* Cu [#225], Cl_Cu–F_Cu defect pair, 108 atoms in the defect-free supercell: DFT (r2SCAN) (remark: the two sharing one site, which wasn't tried, may be lower) Cl–F interatomic distance (most energetically favourable geometry identified) 2.67 Å